Calculated properties

| compound | space group | system | theory | remark | formation energy from the elements [eV atom⁻¹] | expt. |
|---|---|---|---|---|---|---|
| Ni3Pd3Ti2 | P63/mmc | - | PBE | - | -0.5 | - |
| Ni6GeSi5 | Pmm2 | - | SevenNet-l3i5 (machine-learned potential) | doubtful: it relaxed to a cell whose proportions differ from the given one's by over 8% | -0.4 | - |
| TiTaNbC3 | P-3m1 | P-3m1 order with 33% unlike pairs | PBEsol | - | -0.8 | - |
| HfCd2SiN4 | Pc | - | SevenNet-0 (machine-learned potential) | - | -0.6 | - |
| Re4S2Se3Te3 | P3m1 | - | optB88-vdW | doubtful: it includes the strain energy of another functional's geometry | 0.0 | - |
| Sn3Ag | Cmmm | - | SevenNet-l3i5 (machine-learned potential) | - | 0.1 | - |
| HgCd3S3Se | P3m1 | - | PBEsol+SOC | doubtful: it includes the strain energy of another functional's geometry | -0.5 | - |
| HfAl2SrO6 | P4/mmm | - | LDA | doubtful: it includes the strain energy of another functional's geometry | -3.3 | - |
| cubic PdSe2 | - | input geometry: Pbca | LDA | - | -0.3 | - |
| hexagonal NiTe | - | - | revTPSS | doubtful: it includes the strain energy of another functional's geometry | -0.2 | formation enthalpy -38 kJ/mol (298 K) |
| NbTaLiRbO6 | R3m | - | revTPSS | doubtful: it includes the strain energy of another functional's geometry | -2.5 | - |
| ScYN2 | P4/mmm | - | PBEsol | - | -1.9 | - |
| InGaAs2 | P3m1 | - | r²SCAN | - | -0.4 | - |
| CdSnS3 | R32 | - | SevenNet-0 (machine-learned potential) | - | -0.4 | - |
| MnFe3 | P4/mmm | - | PET-OMat-S (machine-learned potential) | - | 0.1 | - |
| MoW2TaS8 | P-6m2 | - | LDA | doubtful: it includes the strain energy of another functional's geometry | -1.1 | - |
| AlGa2ScO6 | P-6m2 | - | PBE | - | -2.4 | - |
| V2O5 | Cmmm | - | r²SCAN | doubtful: it includes the strain energy of another functional's geometry | -2.3 | V2O5 (Pmmn): formation enthalpy -1551.3 kJ/mol (298 K) |
| GaAu5 | R32 | - | PBE | - | -0.1 | - |
| InAuLu6 | Pm-3 | - | AM05 | doubtful: it includes the strain energy of another functional's geometry | -0.2 | - |
| Fe3Mn5Li4O16 | Cm | - | PBE+U | - | -1.9 | - |
| AlGaPSb | Pm | - | MACE-MPA-0 (machine-learned potential) | - | -0.3 | - |
| Hf4VC5 | R-3m | - | PET-OMAD-S (machine-learned potential) | - | -0.9 | - |
| ReTaS2Te2 | P-6m2 | - | PBE | doubtful: it includes the strain energy of another functional's geometry | -0.4 | - |